When TiNaKO₃ (No. 107) is calculated with DFT-r2SCAN, the ε∞ is 3.59, the lowest optical phonon frequency at Γ is 138 cm-1, the maximum phonon frequency ω_max at Γ (with NAC) is 874 cm-1 and the average polar-mode frequency ⟨ω⟩ is 173 cm-1.

When SnNCl (Pmmn) is calculated with DFT-HSE06, the calculated band gap Eg is 2.20 eV.

When BiBaRa (No. 139) is calculated with r2SCAN+rVV10, the net magnetic moment μ is 0.00 μB per atom.

When Sr₃Li₇Si₂ (No. 164) is calculated with DFT-r2SCAN, the ρ is 1.85 g/cm³ and the atomisation energy per atom is 2.31 eV per atom.

When TlLiS (No. 129) is calculated with r2SCAN+rVV10, the largest principal effective mass of holes is 1.24 m_0, the splitting between the top two valence bands at the VBM is 0.86 eV, the smallest splitting between the lowest and next conduction bands near the conduction band minimum is 0.78 eV, the closest approach in energy of the top valence band to the next lower band around the VBM is 0.33 eV, the splitting between the spin-up and spin-down conduction band minima is 0.00 eV and the energy separation between the VBM and the opposite-spin valence band edge is 0.00 eV.

When Sn₃BeZr₅ (No. 193) is calculated with PBEsol, quasi-harmonic to first order, the average linear thermal expansion coefficient at 300 K (PBEsol) is 8.5 ppm/°C, the average linear thermal expansion coefficient from 300 to 1000 K calculated with PBEsol is 9.0 ppm/°C, the GGA-PBEsol mean Grüneisen coefficient at 300 K is 1.55 and the PBEsol thermal pressure coefficient at 300 K is 3.00 MPa/K.

When SrPt3P (P4/nmm) is calculated with DFT-r2SCAN, the solar absorptance of a flat surface is 45 %, the plasmonic quality factor −ε1/ε2 at 532 nm is 0.13, the reflectance R at λ = 532 nm is 57 %, the daylight transmittance at a film thickness of 10 nm is 21 %, the absolute reflectance anisotropy between polarizations at 532 nm is 8 points and the second-highest principal plasma energy divided by the highest is 0.86.

We ran DFT-r2SCAN on ScAuGe (P-6m2) and found that its ρ is 9.36 g/cm³, its E_compound − E_competing phases is 18 meV/atom, its atomisation energy per atom is 4.53 eV per atom and its Fermi-level density of states is 0.14 per eV per atom.